Calculated properties

Q: What does PBEsol on HSE06 geometries give for Si on Ga's site next to Zn on Ga's site in InGaZnO4 (space group P2/m) (Ga and Zn ordered in rows, charge +1, spin 1/2, about C1 symmetry, nucleus: Si with 4 O at 1.64 to 1.68 Å, part of the defect, 5.18 Å from the atom with the most spin)?
A: The net spin within the atom's Voronoi cell is 0.000 electrons.

Task: estimate the PW6B95-D3(BJ)//ωB97X-D3(BJ) result for the reactant complex of the gas-phase insertion MoCl4 + SiCl2 → Mo(SiCl3)Cl3 (triplet) (remark: not checked against measurements).
Answer: enthalpy minus the summed enthalpies of the isolated reactants, all at 298 K -40.2 kJ/mol

Q: What does ωB97M-V/C-PCM//B3LYP-D4 give for the aqueous-phase reaction of F⁻ with Ge(SiH3)3-H (SiGe cluster model) that breaks the Ge-H bond (3 additional explicit water molecules, 1 M etchant, direct pathway without adduct formation) (remark: this method missed its lab check; a lower path may exist; ωB97M-V's barriers for Ge and SiGe are far above those from measured etch rates)?
A: The free energy of activation ΔG_act (25 °C, max. rise from reactants or any prior minimum) is 182.8 kJ/mol and the log₁₀(k_TST/s⁻¹) per bond (25 °C, [etchant] = 1 M) is -19.2.

Task: estimate the RPBE + transition-state theory with a kT/h prefactor result for dangling bond on a silicon atom with two Si and one O nearest neighbors, in the vicinity of the HfO2/Si(001) interface (0.6 Å into the Si from interface 2, the lower (001) face of Si against HfO2, total charge 0, reaction: Si-H + H′2 → Si-H′ + HH′) (remark: one path at one site in one model; the reactants have a lower arrangement; the same calculation in HSE06 missed its lab check).
Answer: log10(k_f/s⁻¹) with zero-point energy correction at 125 °C -7.0 and log10(k_f/s⁻¹) with zero-point energy correction at 400 °C 1.4

Q: What does r2SCAN+rVV10 with spin–orbit coupling give for an adatom of Cl on free-standing monolayer arsenene (buckled honeycomb) (remark: such values missed their lab check)?
A: The charge-state transition level (0/1+) referenced to the VBM is 0.33 eV, the charge-state transition level (0/1+) under the CBM is 1.47 eV, the ε(+1/0) vs. vacuum is -5.22 eV, the charge-state transition level (1-/0) referenced to the VBM is 0.87 eV, the charge-state transition level (1-/0) under the CBM is 0.92 eV and the ε(0/-1) vs. vacuum is -4.67 eV.

Task: estimate the ωB97M-V//ωB97X-D3(BJ) result for gaseous RhCp(CO)(CNMe) (name: carbonyl(cyclopentadienyl)(methyl isocyanide)rhodium).
Answer: C 2p weight in the excess-electron MO of the relaxed anion 53 %, Rh 4d weight in the excess-electron MO of the relaxed anion 25 %, C 2s weight in the excess-electron MO of the relaxed anion 8 %, N 2p weight in the excess-electron MO of the relaxed anion 7 % and r_rms (added-electron orbital, anion at its optimized geometry) 2.2 Å

Q: What does HSE06-D3//r2SCAN+rVV10 give for SiMe2(NMe2)2 adsorbed on hydroxylated rutile SnO2(110), with 4.7 terminal OH and 4.7 bridging OH per nm² (not dissociated, surface concentration 0.78E14 cm-2) (remark: not checked against measurements; depends on the slab's thickness)?
A: The ΔE_ads (negative means binding) is -0.82 eV.

Q: What does HSE06 give for the O site occupied by N in a stack of amorphous Ta2O5 between two TiN(001) contacts (2.1 Å from the outermost atomic plane of the electrode at interface 1, coordinated by 2 Ta and 1 Ti, 8.6×10¹³ cm⁻²) (remark: one site in one model; not checked against measurements)?
A: The E_f at the electrode's E_F (N2 and O2 molecule references) is 2.50 eV.

Task: estimate the B2GP-PLYP-D3(BJ)//ωB97X-D3(BJ) result for gaseous AlBrI2 (name: bromodiiodoaluminium) (remark: not checked against measurements).
Answer: VEA 0.32 eV, electron affinity (adiabatic) 1.64 eV and vertical electron detachment energy of the anion 2.62 eV

Q: What does PBEsol (partly with r2SCAN force constants) + T-matrix and Boltzmann transport give for the point defect Al_Ga in β-Ga2O3 (space group C2/m, monoclinic) (tetrahedrally coordinated Ga site, neutral charge state, defect density 1×10^20 cm^-3) (remark: the same calculation in r2SCAN missed its lab check)?
A: The average mass-only phonon-defect scattering rate at 1.5 THz is 0.16 ns⁻¹, the average mass-only phonon-defect scattering rate at 2 THz is 0.63 ns⁻¹, the average mass-only phonon-defect scattering rate at 3 THz is 3.4 ns⁻¹, the average mass-only phonon-defect scattering rate at 4 THz is 15 ns⁻¹ and the average mass-only phonon-defect scattering rate at 6 THz is 32 ns⁻¹.

Task: estimate the r2SCAN on HSE06 geometries result for the point defect Co_i in 4H-SiC (space group P63mc, hexagonal) (4H polytype, charge +1, spin 1, about C3v symmetry, nucleus: Co with 6 C at 2.12 to 2.29 Å and 6 Si at 2.12 to 2.53 Å, part of the defect and with the most spin) (remark: not checked against measurements).
Answer: ⁵⁹Co nuclear quadrupole coupling constant -6.31 MHz

Q: What does TASK give for vacant O site near the junction of HfSiO4 with the (001) surface of Si (interface 1: HfSiO4/top Si(001) face, depth into amorphous HfSiO4: 0.4 Å, site coordination: 1 Hf + 1 Si) (remark: one site in one model; one charge is only metastable; a lower structure may be missing; the same calculation in HSE06 missed its lab check)?
A: The (+2/+1) charge transition level above the Si VBM is -0.41 eV and the (+2/0) charge transition level above the Si VBM is -0.40 eV.